DFT results

Al(CH3)3Cl adsorbed on Al/Cu-terminated η2-CuAl(001) (axes b < c < a) was studied in rev-vdW-DF2, where its nearest surface Al distance from adsorbate C equals 2.07 Å, its nearest surface Al distance from adsorbate Cl equals 2.45 Å, its maximum Al–C bond distance in the adsorbate equals 2.24 Å and its length of the Al–Cl bond in the adsorbed state equals 2.31 Å.